## CuLiO₂Pu₂Se₂ in P4̄m2
r²SCAN shifted to the HSE06 gap results
calculated offset of the absorption onset above the band gap: 0.02 eV
energy at which direct absorption first reaches 10 per micrometre: 1.99 eV
α_direct at λ = 589 nm: 22 per μm
ideal solar cell efficiency for a 0.5 μm thick absorber with direct absorption only: 23.3 %

## CoSbO2Br in P21/m
r²SCAN+U+rVV10 results
mh* at 8° from [101]: 0.63 m_0
effective hole mass parallel to b: 1.0 m_0
mh* at 20° from [101̄]: 5.0 m_0

## AgCu₃Sn₄Sr₂ in P4̄m2
r²SCAN results
modulus of elasticity: 63.5 GPa
Poisson's ratio ν: 0.34
theoretical density: 6.89 g/cc
bulk modulus under hydrostatic loading: 64.7 GPa
bulk/shear modulus ratio: 2.73
speed of sound (longitudinal): 3.74 km/s

## NbO₄Si in I4₁/amd
r²SCAN results
largest magnetic moment from the spin density integrated over an atomic sphere: 0.54 μ_B

## GaNb₁₄V in P4/mmm
r²SCAN results
zz component of the V electric-field-gradient tensor in its principal axis system: 0.22 ×10²¹ V/m²
asymmetry parameter η of the V EFG tensor: 0.00
size of the V NMR quadrupolar coupling CQ: 0.278 MHz
highest-frequency V NQR line: 0.059 MHz
zz component of the Ga electric-field-gradient tensor in its principal axis system: -0.32 ×10²¹ V/m²
asymmetry parameter η of the Ga EFG tensor: 0.00

## AgLaSnSr in F4̄3m
r²SCAN results
density of states at the Fermi energy including spin-orbit interaction: 0.25 per eV per atom

## Ta12WO33 in C2
r²SCAN results
valence-band separation Ev1 − Ev2: 0.23 eV

## B₄Ga₃Pt₉ in P6̄2c
r²SCAN results
ε2^inter(0.5 eV): 42
ε2^inter(0.75 eV): 33
ε2^inter(1 eV): 31
ε2^inter(1.25 eV): 32
ε2^inter(1.5 eV): 21
ε2^inter(2 eV): 18